First-principles data

1. pristine W(110), reaction [C4H10O3Si]H* + Hf(NMe2)4 → [C4H10O3Si]Hf(NMe2)3* + HNMe2 (Hf(NMe2)4 = tetrakis(dimethylamido)hafnium) at a full inhibitor layer of butyltrihydroxysilane (bound by Si(nBu)(OH)3 → SiC4H11O3* + ½ H2; 5.4 per nm²), less one molecule per cell,, A = 1.48 nm², P = 10 Pa: transition-state theory on optB88-vdW//r2SCAN+rVV10 (remark: not checked against measurements; the reference layer relaxed to a lower form; with estimated vibrations) activation energy of the reaction from the adsorbed state, from the local Arrhenius slope at 250 °C 1.21 eV, base-10 logarithm of the unimolecular rate constant from the adsorbed state in s⁻¹ at 250 °C -3.1, log10 of the reverse rate constant in s⁻¹ at 250 °C 8.8, base-10 logarithm of the reactive sticking coefficient, 250 °C -15.4
2. methylated amorphous SiO2 (a model of SiOCH), with 2.8 Si-CH3 and 1.4 OH per nm², carrying the product of Mo(CO)6 → Mo(CO)5* + CO, reaction Mo(CO)5* + H2 → Mo(CO)5(H2) (which leaves the surface), A = 1.45 nm², P = 10 Pa: transition-state theory on optB88-vdW//r2SCAN+rVV10 (remark: not checked against measurements; one patch of a glass that a learned potential made; the slab may have a lower form) activation energy of the reaction from the adsorbed state, from the local Arrhenius slope at 250 °C 0.51 eV, base-10 logarithm of the unimolecular rate constant from the adsorbed state in s⁻¹ at 250 °C 6.8, log10 of the reverse rate constant in s⁻¹ at 250 °C 10.1, log10 k in s⁻¹ for the product desorption step at 250 °C 12.4, base-10 logarithm of the reactive sticking coefficient, 250 °C -5.1
3. bare TiN(100), reaction C2H5S2* → C2H4 + HS* + S* at a full inhibitor layer of 1,2-ethanedithiol (bound by ethanedithiol → C2H5S2* + ½ H2; 3.4 per nm²), 1.78 nm² cell: transition-state theory on optB88-vdW//r2SCAN+rVV10 (remark: r2SCAN+rVV10 missed its lab check on layers' densities and losses; a structure isn't fully relaxed; faster ways of decomposing weren't searched; other bonds change too; the product can fall back, so it assumes a further step that takes 1 s; the products may lie far above their lowest places; the reference surface relaxed to a lower form; with estimated vibrations) log10 of the site-normalised net rate (s⁻¹) at 150 °C, parallel reactions not considered -3.3, log10 of the site-normalised net rate (s⁻¹) at 250 °C, parallel reactions not considered -1.5, log10 of the site-normalised net rate (s⁻¹) at 350 °C, parallel reactions not considered -1.1, log10 of the site-normalised net rate (s⁻¹) at 450 °C, parallel reactions not considered -0.8
4. a-HfO₂ (6.7 OH/nm²), HfCl4 adsorbed on a full inhibitor layer of isopropanol (bound by iPrOH + OH* → C3H7O* + H2O; 5.0 per nm²), lateral cell area: 1.19 nm²: transition-state theory on optB88-vdW//r2SCAN+rVV10 (remark: not checked against measurements; one patch of a glass that a learned potential made; with estimated vibrations) log10 of the molecular desorption rate constant in s⁻¹ at 150 °C 10.5, log10 of the molecular desorption rate constant in s⁻¹ at 250 °C 11.7, log10 of the molecular desorption rate constant in s⁻¹ at 350 °C 12.4
5. pristine Cu(111), (1-ethyl-1,4-cyclohexadiene)(ethylbenzene)ruthenium adsorbed, lateral cell area: 1.48 nm²: r2SCAN+rVV10 Δμz of the cell on adsorption, with z along the outward normal and positive meaning positive end outward 0.94 e Å, Φ(with adsorbate) − Φ(without adsorbate) -1.15 eV, shift in the adsorption energy due to zero-point vibrations -0.06 eV, harmonic entropy change of adsorption, ΔS_ads(250 °C, 1 bar) -189 J/(mol K)
6. bare Ru(0001), reaction TaCl5 → TaCl4* + Cl* at a full inhibitor layer of (dimethylamino)trimethylsilane (bound by SiMe3(NMe2) → SiC5H14N* + ½ H2; 1.9 per nm²), less one molecule per cell,, 1.57 nm² cell, gas at 10 Pa: transition-state theory on optB88-vdW//r2SCAN+rVV10 (remark: not checked against measurements; an unconfirmed saddle; the product can fall back, so it assumes a further step that takes 1 s; with estimated vibrations) log10 of the site-normalised net rate (s⁻¹) at 250 °C, parallel reactions not considered 1.2, log10 of the site-normalised net rate (s⁻¹) at 400 °C, parallel reactions not considered 1.1, log10 of the site-normalised net rate (s⁻¹) at 550 °C, parallel reactions not considered 1.0